Simulation summary

strontium magnesium silicide SrMgSi [Pnma], +1% [100] uniaxial strain | PET-MAD-S 1.6 (machine-learned potential) | energy relative to the unstrained cell 0.728 meV/atom | uniaxial stress, positive in tension 0.913 GPa
B2 AlIr [Pm-3m], +1.5% biaxial strain parallel to (111) | optB88-vdW | energy relative to the unstrained cell 7.577 meV/atom | mean in-plane stress, positive in tension 5.599 GPa
MoCrSb4 [Cm], +1.2% biaxial strain in the (001) plane | PET-OMat-S (machine-learned potential) | energy relative to the unstrained cell 1.898 meV/atom | mean in-plane stress, positive in tension 1.012 GPa
Mg3MoN4 [Pmn21], +0.75% biaxial strain in the (010) plane | DFT-PBEsol | energy relative to the unstrained cell 0.750 meV/atom | mean in-plane stress, positive in tension 1.362 GPa
tantalum carbide TaC [P-62m], -1% biaxial strain parallel to (10-10) | MACE-MPA-0 (machine-learned potential) | energy relative to the unstrained cell 2.509 meV/atom | mean in-plane stress, positive in tension -3.263 GPa
beryllium mercury selenide BeHg4Se5 [I-4], -1.6% biaxial strain parallel to (100) | SOGGA | energy relative to the unstrained cell 2.499 meV/atom | mean in-plane stress, positive in tension -0.981 GPa
lead cadmium sulfide Pb3Cd2S5 [I4/mmm], (100) plane strained biaxially by +1.5%, remaining dimensions unchanged | PET-OMat-S (machine-learned potential) | energy relative to the unstrained cell 4.375 meV/atom | mean in-plane stress, positive in tension 1.811 GPa
tin sulfide SnS [Imm2], -1% [001] uniaxial strain | vdW-DF3-opt1 | energy relative to the unstrained cell 0.499 meV/atom | uniaxial stress, positive in tension -0.636 GPa
thiourea (CH4N2S) [Pnma], +2.4% uniaxial strain along [001], other dimensions held | r2SCAN+D3(BJ) | energy relative to the unstrained cell 0.448 meV/atom | uniaxial stress, positive in tension 0.601 GPa
Ta-Ru compound TaRu [P4/mmm], -0.5% biaxial strain parallel to (100) | MACE-MPA-0 (machine-learned potential) | energy relative to the unstrained cell 0.747 meV/atom | mean in-plane stress, positive in tension -1.462 GPa
Pt-Ni compound PtNi4 [I4/m], +0.8% biaxial strain parallel to (001) | DFT-PBEsol | energy relative to the unstrained cell 1.201 meV/atom | mean in-plane stress, positive in tension 2.023 GPa
AuIn2 [Fm-3m], +3.6% shear strain between [001] and [110] | r2SCAN+SOC (remark: doubtful) | energy relative to the unstrained cell 1.697 meV/atom